Simulation summary

palladium bismuth telluride (Pd3Bi2Te2) [C2/m], (001) face by DFT-r2SCAN -> surface energy σ 0.2 J/m^2
Mg7Hg4Zn4SnS16 [I-4], (001) face by DFT-r2SCAN -> surface energy σ 0.6 J/m^2
lithium carbide (Li4C3) [C2/m], (110) face by DFT-r2SCAN -> surface energy σ 0.6 J/m^2
vanadium iron germanide (V2FeGe) [P4_2/mmc], (110) face by DFT-r2SCAN -> surface energy σ 2.1 J/m^2
MgIn2GeN4 [Pmn2_1], (110) face by DFT-r2SCAN -> surface energy σ 1.5 J/m^2
cobalt palladium telluride (CoPd2Te2) [Ibam], (010) face by DFT-r2SCAN -> surface energy σ 0.3 J/m^2
bismuth selenide (Bi3Se2) [R-3m], (01-12) face by r2SCAN+rVV10 -> surface energy σ 0.3 J/m^2
lithium bismuth oxide (LiBiO2) [Ibam], (010) face by r2SCAN+rVV10 -> surface energy σ 0.2 J/m^2